Formula, Space group, Case, Method, Result
tetragonal BaCu9Si4 (barium copper silicide), "I4/mcm, #140", (001) face, RPBE, RPBE-calculated hydrogen adsorption energy ΔE_H* -0.08 eV
monoclinic Y2O2(O2), "C2/m, #12", -, "r²SCAN, averaged at 300 K, over all directions", average effective mass of holes 2.12 m_0
monoclinic VReOF5·4H2O, "P2_1, #4", -, r²SCAN+U+rVV10, E_form -1.69 eV per atom
tetragonal ordered Cd0.75Zn0.25S, "I-42m, #121", -, r2SCAN, r2SCAN high-frequency relative permittivity 5.50
tetragonal YCuSn2 intermetallic, "P4/nmm, #129", -, r2SCAN, compression modulus 70 GPa
monoclinic Li3Ni4CrO8 (lithium nickel chromium oxide), "C2/m, #12", (100) face, r2SCAN, surface energy σ 0.91 J/m^2
monoclinic PtIn intermetallic, "C2/m, #12", (11-1) face, r2SCAN, vacuum work function 4.34 eV
hexagonal V2InC (vanadium indium carbide), "P6_3/mmc, #194", -, r2SCAN, 300 K resistivity of 8-nm-wide square nanowires calculated with the r²SCAN functional 35.6 μΩ·cm